First-principles data

clean Si(001)-(2×1) surface, reaction GeCl2(g) → GeCl2* (addition to dangling bonds; the Ge atom bridges the two sites) at the two atoms of one dimer (bare Si and bare Si), 2.36 nm² cell / r2SCAN+rVV10 (remark: other bonds change too) / ZPE correction to the reaction energy, separated reactants → product 0.04 eV